Calculated properties

* amorphous oxide of In and Ga in the atomic ratio 1:5, H atom (neighbours Ga at 1.56 Å (which has 3 O), In at 2.29 Å (5 O); nearest O at 2.69 and 2.73 Å) at an O vacancy holding one H (charge +1; as H on metal; the missing O was bonded to 1 In and 2 Ga; nearest metals Ga at 1.8 Å, In at 2.3 Å, Ga at 3.0 Å, Ga at 3.6 Å and Ga at 3.7 Å): LAK on r2SCAN geometries (remark: such values missed their lab check, which had only other elements; a learned potential made the glass; includes a lasting rearrangement of the glass) quadrupole coupling C_Q of ²H 0.084 MHz, field-gradient asymmetry η 0.13
* dissociation of adsorbed SiH₃Cl into SiH₃* and Cl* on the Co/Si-terminated (100) surface of CoSi at a Cp precoverage of 1.9 nm⁻², periodic surface cell of 1.56 square nanometres: r2SCAN+rVV10//rev-vdW-DF2 (remark: the same calculation in rev-vdW-DF2 missed its lab check on clean surfaces' barriers; the barrier may be too high, as the path starts above the reactants' lowest state; the slab's lower magnetic state isn't used; the clean surface's value is doubtful; the clean surface's cell may differ in width) energy of the transition state less that on the clean surface, both relative to the gas 0.06 eV
* the reaction MoOF4* + B* → MoOF3* + BF* on Mo(110) precovered with 23.2 B per nm², 1.12 nm² cell: rev-vdW-DF2 (remark: this method missed its lab check on clean surfaces' barriers; the barrier may be too high, as the path starts above the reactants' lowest state; the barrier may be too low, as DFT didn't follow the whole path; DFT didn't follow the whole path) activation barrier from the separately adsorbed reactants 0.84 eV
* Al(CH₃)₂Cl* → Al(CH₃)₂* + Cl* on F-precovered Al/Ir-terminated IrAl(110) (9.8 F/nm²), periodic surface cell of 1.02 square nanometres: harmonic transition-state theory on rev-vdW-DF2 (remark: this method missed its lab check on clean surfaces' barriers; the layer has a lower arrangement that the search missed; the saddle has no imaginary mode on a rigid slab; the surface itself rearranges; the layer rearranges into a higher form than its reference, and a lower one may exist; the search may have missed a lower arrangement of the layer; may include a further rebuilding of the surface; may be too fast, as any rise to the separated fragments isn't counted) log10 of the reaction probability per collision from the gas (300 °C, if the layer doesn't block it) 0.0
* oxygen vacancy (V_O) in the vicinity of the β-Ga₂O₃(-201)/amorphous Al₂O₃ interface, 0.7 Å into the amorphous Al2O3 from interface 2, total charge +2, reaction: H in the O vacancy + H on a nearby anion → the vacancy + H2: HISS (remark: one path at one site in one model; the reactants have a lower arrangement; not checked against measurements) forward barrier 0.65 eV, reaction energy (final less initial state) 0.43 eV
* cubic Y₂O₃ (No. 206), Si_Y-N_O complex, charge -1, spin 1/2, on the Y site with 6 O at a mean 2.28 Å, about C1 symmetry, nucleus: Si with 3 O at 1.69 to 1.73 Å and 1 N at 1.74 Å, part of the defect, 3.77 Å from the atom with the most spin: DD-PBE0 on HSE06 geometries (remark: this charge is never the stable one; the isotropic part lacks core polarization) isotropic ²⁹Si hyperfine coupling a -17.7 MHz, axial ²⁹Si hyperfine coupling b (A∥ = a + 2b) -0.83 MHz
* CoSi₂ (No. 225), Cu randomly substituted for Co, Co-site fraction 36%, overall site fraction 12.1/100: DFT (PBEsol) density of states at the Fermi level 0.25 states/(eV atom)
* a rearranged form of α-cristobalite SiO2(101) with NH2, after adsorbing 4.9 HCl per nm², 1.63 nm² cell: r2SCAN+rVV10 (remark: the surface is metastable, as it has a lower form) highest occupied level of the slab's upper half (relative to vacuum) -7.08 eV, lowest unoccupied level of the slab's upper half (relative to vacuum) -2.14 eV
* gaseous Pt(N(CH3)2)(CH3)(cod), cod: 1,5-cyclooctadiene: ωB97X-D3(BJ) dipole moment 3.65 D
* homogeneous gas reaction MoO₂Br₂ + SiHCl → MoO₂(SiHBrCl)Br (bond insertion): ωB97M-V//ωB97X-D3(BJ) (remark: this method missed its lab check on transition metals' reaction enthalpies; a species has a lower, rearranged form) reaction enthalpy at 298 K -157.3 kJ/mol, Gibbs energy of reaction at 100 °C and 1 bar -97.5 kJ/mol, Gibbs energy of reaction at 200 °C and 1 bar -80.3 kJ/mol, Gibbs energy of reaction at 300 °C and 1 bar -63.2 kJ/mol, Gibbs energy of reaction at 400 °C and 1 bar -46.1 kJ/mol
* clean Rh(111) surface, surface Rh atom (bonded to 9 Rh, and to C of the adsorbate; 0.1 Å above the adsorbate-free surface's top heavy atom) beside intact adsorbed CoCp2, θ = 1.01 nm⁻²: RPBE ΔSCF on r2SCAN+rVV10 geometries (remark: its lab check passed, but had no case like this; partly dissociated, with a bond stretched by over 18%; includes a rearrangement of the slab) core-level Rh 3d5/2 binding energy (from the Fermi level, calibrated to one measured line) 307.02 eV, core-level Rh 3d5/2 binding-energy shift (relative to the substrate's own line) -0.20 eV
* clean GaN(10-10) surface, C atom (bonded to O, and to N and Ga of the surface) of intact adsorbed CO, θ = 1.01 nm⁻²: PBEsol ΔSCF on r2SCAN+rVV10 geometries (remark: not checked against measurements) core-level C 1s binding-energy shift (relative to C bonded to O in gaseous CO) -4.82 eV
* TiAl₃ (No. 139), freestanding 2.88-nm-thick (101)-oriented thin film, Al3Ti-type (D022), 33 atomic planes, Al termination on both sides, truncated 0.87 Å above the next Al layer: DFT (r2SCAN) density of states at the Fermi level 0.366 states/(eV atom)
* amorphous phase of In-Ga-Zn-O with 1:2:1 cation stoichiometry, O atom (neighbours Ga at 1.88 Å (which has 4 O), Zn at 1.98 Å (4 O), Zn at 2.04 Å (4 O), In at 2.48 Å (6 O)), pristine, quenched model 6, 1 eV broadening, energies calibrated against the measured ZnO peak: r2SCAN with a full core hole (remark: not checked against measurements; a learned potential made the glass) peak cross-section of the O K-edge absorption (the only peak) 1.47 Mb
* monoclinic ZrO2 (P21/c), Tc on Zr's site, charge -3, spin 1, about C1 symmetry, nucleus: O with 2 Zr at 2.02 to 2.04 Å and 1 Tc at 2.03 Å, 2.03 Å from the atom with the most spin: DD-PBE0 on HSE06 geometries (remark: this charge is never the stable one; the ground state is unsure) isotropic ¹⁷O hyperfine coupling a -0.62 MHz, axial ¹⁷O hyperfine coupling b (A∥ = a + 2b) -3.83 MHz, quadrupole coupling eQVzz/h of ¹⁷O -1.66 MHz, net spin on the atom (in its Voronoi cell) 0.050 electrons
* m-HfO₂, Hᵢ-Nb_Hf complex, charge -1, spin 1/2, about C1 symmetry, nucleus: Hf with 7 O at 2.01 to 2.27 Å, 3.9 Å from the atom with the most spin: r2SCAN on HSE06 geometries (remark: hardly checked against measurements for such a metal; the isotropic part lacks core polarization) isotropic ¹⁷⁷Hf hyperfine coupling a 5.66 MHz, axial ¹⁷⁷Hf hyperfine coupling b (A∥ = a + 2b) 0.35 MHz